Task: estimate the r2SCAN molecular dynamics result for one impact of a neutral 25 eV Ar atom on fluorinated m-HfO2(-111) slab with F coverage of 18.3 nm⁻² (incident at 30° from the normal, on a line that passes 1.72 Å from F 1.0 Å above the top and 1.09 Å from Hf 0.5 Å below the top, slab at 0 K, depths below the host's highest atom, negative above it) (remark: one trajectory, not a mean).
Answer: ΔE_pot at 34.3 fs 9.79 eV, ΔE_pot at 40.3 fs 10.53 eV, ΔE_pot at 63.5 fs 11.60 eV, ΔE_pot at 95.8 fs 13.40 eV, ΔE_pot at 149.5 fs 11.53 eV and ΔE_pot at 185.5 fs 9.42 eV

Q: What does r2SCAN molecular dynamics give for one impact of a neutral 25 eV Ar atom on pristine (100) facet of TiN (θ = 0°, aim point 0.1 Å from the topmost Ti, impact parameter 0.10 Å to an Ti at depth 0.2 Å and 0.10 Å to an N at depth 2.2 Å, T = 0 K, depth positive below the host's top atom, negative above) (remark: one trajectory, not a mean)?
A: The ΔE_pot at 46.1 fs is 16.09 eV, the ΔE_pot at 63.2 fs is 13.83 eV, the ΔE_pot at 81.1 fs is 10.92 eV, the ΔE_pot at 97.6 fs is 7.85 eV, the ΔE_pot at 114.8 fs is 9.71 eV and the ΔE_pot at 131.7 fs is 10.56 eV.

Q: What does r2SCAN molecular dynamics give for one impact of a neutral 25 eV He atom on p(2×2)-reconstructed Si(100) (initially bare, buckled dimers) after an uptake of 13.5 F atoms nm⁻² (normal incidence, impact parameters 0.72 Å to F (1.0 Å above the surface) and 1.81 Å to Si (0.2 Å below), slab at 0 K, depth measured from the topmost host atom, positive inward) (remark: one trajectory, not a mean)?
A: The ΔE_pot at 0.4 fs is 0.01 eV, the ΔE_pot at 2.2 fs is 0.08 eV, the ΔE_pot at 4.1 fs is 1.00 eV, the ΔE_pot at 6 fs is 6.99 eV, the ΔE_pot at 8.6 fs is 5.92 eV and the ΔE_pot at 10.8 fs is 1.99 eV.

Task: estimate the r2SCAN molecular dynamics result for the recoil ejection of SiF2 from the surface of (0001) surface of α-quartz SiO2, originally bare and siloxane-terminated, then dosed with 4.9 HF per nm² (17.77 eV center-of-mass recoil of SiF2 along the outward normal, with its Si atom 1.34 Å below the highest atom and 2 Si-O bonds to the substrate, cell area 1.44 nm², T = 0 K, one trajectory) (remark: may be off, as the trajectory didn't conserve energy well).
Answer: ΔE_pot at 214.95 fs 13.65 eV, ΔE_pot at 267.45 fs 13.22 eV and ΔE_pot at 325.45 fs 11.89 eV

Q: What does r2SCAN molecular dynamics give for one impact of a neutral 25 eV Kr atom on bare W(110) slab (perpendicular impact on a slab at 0 K, lateral offsets of 0.87 Å from an uppermost W and 0.84 Å from W lying 2.1 Å below the top, depth positive below the highest host atom) (remark: one trajectory, not a mean)?
A: The ΔE_pot at 202.5 fs is 8.02 eV and the ΔE_pot at 370.5 fs is 5.38 eV.

Task: estimate the r2SCAN molecular dynamics result for one impact of a neutral 25 eV Ar atom on β-Si3N4(0001) covered with NH2 (6.0 nm⁻²) and NH (6.0 nm⁻²) (incidence along the normal, b = 0.52 Å to H at height 0.9 Å above the top and b = 0.98 Å to N at the top, aimed 0.1 Å from the highest Si atom, slab at 0 K, depths referenced to the host's highest atom, positive below, negative above) (remark: one trajectory, not a mean).
Answer: ΔE_pot at 44.5 fs 13.85 eV, ΔE_pot at 46.9 fs 15.08 eV, ΔE_pot at 87.7 fs 14.07 eV, ΔE_pot at 118.4 fs 10.31 eV, ΔE_pot at 133.1 fs 9.09 eV and ΔE_pot at 163.2 fs 9.36 eV

Task: estimate the r2SCAN molecular dynamics result for the recoil ejection of Mo from the surface of clean Mo(110) + 3.6 N/nm² (out-of-plane outward kick to Mo, recoil energy 11.49 eV, surface bonds 10 Mo-Mo and 1 Mo-N, 1.08 Å below the highest atom, 0.84 nm² cell, T 0 K, one MD run).
Answer: ΔE_pot at 10.65 fs 1.08 eV, ΔE_pot at 22.99 fs 2.28 eV, ΔE_pot at 36.33 fs 3.85 eV, ΔE_pot at 48.32 fs 4.68 eV, ΔE_pot at 64.24 fs 5.65 eV and ΔE_pot at 81.08 fs 7.04 eV

Q: What does r2SCAN molecular dynamics give for one impact of a neutral 75 eV Ar atom on bare Ru(0001) slab (incident perpendicular to a 0 K slab, targeted 0.1 Å from the middle of the widest opening between the top atoms, undeflected path passing 1.46 Å from one top Ru atom and 1.58 Å from another, depths positive below and negative above the uppermost host atom) (remark: one trajectory, not a mean)?
A: The ΔE_pot at 22.5 fs is 29.33 eV, the ΔE_pot at 27.3 fs is 32.07 eV, the ΔE_pot at 30.5 fs is 44.99 eV, the ΔE_pot at 40 fs is 20.23 eV, the ΔE_pot at 62.2 fs is 27.91 eV and the ΔE_pot at 92.5 fs is 43.33 eV.